Computed values

diamond cubic elemental silicon (space group Fd3̄m, #227), complex formed by C at an interstitial site and substitutional Sb, charge +1, Cs symmetry, local vibrational mode: the highest of 3
functional: r²SCAN
Δω_harm (¹²C→¹³C at defect C): -31.2 cm-1
Δω_harm (²⁸Si→³⁰Si, one Si at 1.77 Å from defect C): -3.7 cm-1

alpha-quartz silicon(IV) oxide, complex formed by a Si vacancy and C substituting for Si, charge 0, C1 symmetry, local vibrational mode: the 2nd highest of 5, in a phonon gap
functional: r²SCAN
remark: its lab check passed, but had no case like this; may depend on the cell's size and k-points
Δω_harm (¹²C→¹³C at defect C): -9.4 cm-1
harmonic wavenumber shift Δν on substituting ¹⁸O for ¹⁶O at the defect's oxygen site: -3.5 cm-1

wurtzite gallium mononitride (space group P6₃mc, #186), complex formed by H at an interstitial site and Li substituting for Ga, charge -1, C3v symmetry, local vibrational mode: the 5th highest of 6, 2-fold degenerate, in a phonon gap
functional: r²SCAN
remark: its lab check passed, but had no case like this
harmonic frequency shift on replacing the defect's hydrogen with deuterium: -7.9 cm-1
harmonic frequency ratio r = ω(H)/ω(D) for deuterium substitution of the defect's hydrogen: 1.020

monoclinic hafnium dioxide (space group P2₁/c, #14), complex formed by N substituting for O and Al substituting for Hf, charge +3, at a 3-fold site of O, C1 symmetry, local vibrational mode: the highest of 2, mainly a stretch of O-N
functional: r²SCAN
remark: its lab check passed, but had no case like this
change in harmonic vibrational frequency on ¹⁵N labelling of the ¹⁴N atom of the defect: -23.6 cm-1
Δω_harm (¹⁶O → ¹⁸O at an O site 1.30 Å from the defect N): -25.7 cm-1

4H-carborundum, complex formed by a C self-interstitial and B substituting for Si, 4H polytype, charge +1, Cs symmetry, local vibrational mode: the highest of 5, shared by the defect's B and C
functional: r²SCAN
Δω_harm (¹²C→¹³C at defect C): -26.9 cm-1
¹¹B→¹⁰B isotope shift of the harmonic frequency for the defect's B atom: 32.9 cm-1

hafnium zirconate (HfZrO₄) (space group Pc, #7), complex formed by H at an interstitial site and Al substituting for Zr, polar orthorhombic phase, Hf and Zr in alternate (001) planes, charge -2, C1 symmetry, local vibrational mode: the 2nd highest of 3
functional: r²SCAN
harmonic frequency shift on replacing the defect's hydrogen with deuterium: -301.6 cm-1
harmonic frequency ratio r = ω(H)/ω(D) for deuterium substitution of the defect's hydrogen: 1.350

beta-trisilicon tetranitride, complex formed by O at an interstitial site and P substituting for Si, charge -1, Cs symmetry, local vibrational mode: the highest of 2 found about its light atoms, mainly a stretch of P-O
functional: r²SCAN
remark: may lie within the host's longitudinal optical band
harmonic wavenumber shift Δν on substituting ¹⁸O for ¹⁶O at the defect's oxygen site: -38.2 cm-1